Task: estimate the DFT (r2SCAN) result for EuGa2 (space group #194).
Answer: formation energy -0.63 eV/atom

Q: What does DFT (r2SCAN) give for YCu2As2 (space group #139)?
A: The calculated band gap is 0.00 eV.

Task: estimate the r²SCANh result for LiOsO2F2 (space group #109).
Answer: net magnetic moment 0.00 μB/atom

Task: estimate the r²SCAN+rVV10 result for NbNi7Te3 (space group #63).
Answer: formation energy -0.18 eV/atom

Task: estimate the PBEsol+U+V result for α-Fe2O3 (space group R-3c) (element: Fe).
Answer: mean U by linear response 6.19 eV, mean V to the ligands by linear response 1.07 eV and d share of the valence-band top by PBEsol+U+V 16 %

Task: estimate the r²SCAN+U+rVV10 result for sodium tetrachloroferrate (NaFeCl4) (space group #36).
Answer: largest atomic moment 3.96 μB, magnetisation 0.00 T and lead of parallel spins over the best other order -123.7 meV per magnetic atom

Q: What does DFT (r2SCAN) give for Nb2S5 (space group P21/m)?
A: The formation energy is -0.96 eV/atom.

Task: estimate the DFT (r2SCAN) result for ordered Ta0.75Nb0.25 (space group #225).
Answer: net magnetic moment 0.00 μB/atom

Task: estimate the DFT (PBE) result for Hf2NiCu (space group #38).
Answer: density 11.84 g/cm³, energy above competing phases 42 meV/atom, cohesive energy 5.57 eV/atom and states at Fermi level 1.02 per eV per atom

Q: What does DFT (r2SCAN) give for YRhBi (space group #62)?
A: The density is 9.89 g/cm³, the cohesive energy is 4.76 eV/atom and the states at Fermi level is 0.48 per eV per atom.

Task: estimate the DFT (r2SCAN) result for Ca2AlOsO6 (space group #14).
Answer: calculated band gap 0.89 eV

Task: estimate the DFT (r2SCAN) result for Na4BaO3 (space group #44).
Answer: formation energy -1.61 eV/atom

Q: What does DFT (r2SCAN) give for LuBi(BO3)2 (space group #149)?
A: The density is 6.82 g/cm³ and the cohesive energy is 6.23 eV/atom.

Task: estimate the DFT (r2SCAN) result for CePdF6 (space group #225).
Answer: energy to give off F2 3.93 eV per molecule and mass that the first step gives off as F2 2.1 %

Task: estimate the r²SCAN+U result for Cs3Mn2O5 (space group #199).
Answer: density 4.36 g/cm³ and states at Fermi level 0.21 per eV per atom

Q: What does DFT (PBE) give for EuRh3B (space group Pm-3m)?
A: The density is 10.28 g/cm³, the energy above competing phases is 12 meV/atom, the cohesive energy is 5.58 eV/atom and the states at Fermi level is 2.04 per eV per atom.

Task: estimate the DFT (r2SCAN) result for LaMn4Sn2 (space group #136).
Answer: calculated band gap 0.00 eV

Q: What does hybrid DFT (HSE06) give for LiSc5S8 (space group P-1)?
A: The calculated least direct gap is 2.65 eV.

Q: What does DFT (r2SCAN) give for ThSi2-type barium digermanide?
A: The formation energy is -0.58 eV/atom.

Task: estimate the DFT (r2SCAN) result for Zr2O3Se (space group #164).
Answer: net magnetic moment 0.00 μB/atom

Q: What does DFT (r2SCAN) give for GdPd2Au (space group #123)?
A: The formation energy is -0.82 eV/atom.

Task: estimate the r²SCAN+rVV10 result for Cs4CrReP4 (space group C2/m) (remark: the magnetic order is undecided).
Answer: net magnetic moment 0.23 μB/atom

Task: estimate the optB86b-vdW result for Cd(NH3)I2 (space group #160).
Answer: volume 24.4 Å³/atom

Q: What does DFT (r2SCAN) give for Hf3Co3Ga3H2 (space group #189)?
A: The volume is 12.7 Å³/atom.